Calculated properties

r²SCAN run on ScNi4Au (F-43m), Zn substituting for Ni, 25% Zn finished: unit-cell edge length a = 6.842 Å, mean distance between the dopant and its 6 nearest neighbours = 2.406 Å, relative change in mean atomic volume = 3.908 %
r²SCAN run on Cd3Ga4PtSr2 (P-4m2, tetragonal) (remark: doubtful: the k-mesh, or the interpolation on it, may be too coarse) finished: unit-cell edge length a = 4.581 Å, lattice constant c = 10.86 Å